| formula | space group | case | functional | result |
|---|---|---|---|---|
| tetragonal K2ZrWO6 | P4/mmm | germanium dopant on a zirconium site (Ge_{Zr}), 1 out of 4 | DFT-PBEsol | lattice parameter a 3.973 Å; lattice parameter c 8.118 Å; mean distance between the dopant and its 6 nearest neighbours 1.970 Å; volumetric strain based on volume per atom -3.005 % |
| orthorhombic ordered Ge0.125Si0.875 | Pmm2 | - | DFT-PBEsol | lattice parameter a 3.861 Å; lattice constant b 7.720 Å; lattice parameter c 5.459 Å |